* RhAs$_2$ (P2$_1$/c), free holes: HSE06+SOC peak relaxation-time-normalized power factor at room temperature 25 ×10¹⁰ W/(m K² s), peak relaxation-time-normalized power factor at 600 K 61 ×10¹⁰ W/(m K² s), peak relaxation-time-normalized power factor at 900 K 91 ×10¹⁰ W/(m K² s)
* LaY7O12 (I212121), holes: HSE06+SOC peak relaxation-time-normalized power factor at room temperature 6.3 ×10¹⁰ W/(m K² s), peak relaxation-time-normalized power factor at 600 K 7.4 ×10¹⁰ W/(m K² s), peak relaxation-time-normalized power factor at 900 K 8.7 ×10¹⁰ W/(m K² s)
* BeSiSb$_2$ (I-42d), conduction electrons: HSE06+SOC maximum power factor divided by relaxation time at room temperature with a Seebeck coefficient magnitude of at least 100 μV/K 5.0 ×10¹⁰ W/(m K² s), maximum power factor divided by relaxation time at 600 K with a Seebeck coefficient magnitude of at least 100 μV/K 21 ×10¹⁰ W/(m K² s)
* tetragonal AgO, free holes: r²SCAN+SOC (remark: The undoped crystal's own electrons and holes change the coefficient by 10 μV/K or more up to 10¹⁹ per cm³ at 300 K, up to 10²⁰ at 600 K and up to 10²¹ at 900 K, and the second set's often at heavier doping and lower temperature too. Those values, of which some even have their sign reversed, hang on the gap, and on giving electrons and holes the same relaxation time. r2SCAN usually makes a gap too narrow. HSE06 gives these bands a gap of 0.89 eV) peak relaxation-time-normalized power factor at room temperature 18 ×10¹⁰ W/(m K² s), peak relaxation-time-normalized power factor at 600 K 47 ×10¹⁰ W/(m K² s), peak relaxation-time-normalized power factor at 900 K 60 ×10¹⁰ W/(m K² s)
* TaBa$_2$N$_3$ (C2/c), free holes: r²SCAN+SOC peak relaxation-time-normalized power factor at room temperature 9.9 ×10¹⁰ W/(m K² s), peak relaxation-time-normalized power factor at 600 K 13 ×10¹⁰ W/(m K² s), peak relaxation-time-normalized power factor at 900 K 15 ×10¹⁰ W/(m K² s)
* Au$_2$BaGeSeS$_3$ (P1), conduction electrons: r²SCAN+SOC (remark: The undoped crystal's own electrons and holes change the coefficient by 10 μV/K or more up to 10¹⁸ per cm³ at 900 K, and the second set's often at heavier doping and lower temperature too. Those values hang on the gap, and on giving electrons and holes the same relaxation time. r2SCAN usually makes a gap too narrow. HSE06 gives these bands a gap of 1.44 eV) maximum power factor divided by relaxation time at room temperature with a Seebeck coefficient magnitude of at least 100 μV/K 4.6 ×10¹⁰ W/(m K² s)
* LiYGa4 (P-6m2), holes: r²SCAN+SOC (remark: The undoped crystal's own electrons and holes change the coefficient by 10 μV/K or more up to 10²⁰ per cm³ at 300 K, up to 10²⁰ at 600 K and up to 10²⁰ at 900 K, and the second set's often at heavier doping and lower temperature too. Those values, of which some even have their sign reversed, hang on the overlap, and on giving electrons and holes the same relaxation time. r2SCAN can close a real gap. HSE06 gives these bands no gap) peak relaxation-time-normalized power factor at room temperature 2.4 ×10¹⁰ W/(m K² s), peak relaxation-time-normalized power factor at 600 K 8.7 ×10¹⁰ W/(m K² s), peak relaxation-time-normalized power factor at 900 K 16 ×10¹⁰ W/(m K² s)
* B-type Sc2O3 (C2/m), electrons: r²SCAN+SOC peak relaxation-time-normalized power factor at room temperature 6.7 ×10¹⁰ W/(m K² s), peak relaxation-time-normalized power factor at 600 K 14 ×10¹⁰ W/(m K² s), peak relaxation-time-normalized power factor at 900 K 19 ×10¹⁰ W/(m K² s)